Calculated properties

B1 cadmium(II) sulfide, antimony-for-sulfur substitution, 1/16 substitution by PBEsol -> substitutional energy 2.45 eV
ZrTiN$_2$ (R$\bar{3}$m, #166), niobium-for-zirconium substitution, 1/7 substitution by LDA -> substitutional energy 1.26 eV
wolfram (W) (Im$\bar{3}$m, #229), niobium at a substitutional site, 1/32 substitution by PBE (remark: doubtful: it includes the strain energy of another functional's geometry) -> substitutional energy -0.32 eV
InTe (P63/mmc), Pb substituting for In, 1 in 16 by PBE+D3(BJ) -> substitutional energy 0.87 eV